First-principles data

When Bi2RaTe4 (R-3m) is calculated with r²SCAN+rVV10, the computed energy band gap is 0.65 eV.
When IrMnLiSb (F-43m) is calculated with r2SCAN meta-GGA, the volume per atom is 15.4 Å³ per atom.
We ran HSE06 hybrid DFT on Pt5HgBa12O18 (P-1) and found that its ρ is 8.06 g/cm³ and its energy above the convex hull of competing phases is 14 meV/atom.
When GaAsO4 (Pnma) is calculated with G₀W₀@r²SCAN, the computed Eg^G₀W₀ is 5.54 eV.
When SnMgAs2 (Pna21) is calculated with r²SCAN+rVV10, the E_f is -0.40 eV atom⁻¹.
When Sc4Ta2C5 (C2/m) is calculated with r²SCAN, for its lowest face, the surface energy is 1.56 J/m² and the work function is 3.68 eV.
When NiZnB2O5 (P-1) is calculated with GGA-PBEsol, the ρ is 4.45 g/cm³ and the energy above the convex hull of competing phases is 139 meV/atom.
We ran r2SCAN meta-GGA on Au2Nb2TaC2 (R-3m) and found that its volume per atom is 14.4 Å³ per atom.
When TiCs2TeS2 (Cmcm) is calculated with r2SCAN meta-GGA, the shear modulus G is 13 GPa and the tensile modulus is 34 GPa.
When a (120)-oriented surface of BeZnTe2 (Pna21) is calculated with r²SCAN+rVV10, the surface energy is 0.45 J/m².
When Mo3InO6 (P-62m) is calculated with r2SCAN meta-GGA, the net magnetic moment μ is 0.00 Bohr magnetons per atom.
We ran r2SCAN meta-GGA on a (10-12)-oriented surface of Ta3AlN4 (P63/mmc) and found that its surface energy is 3.09 J/m².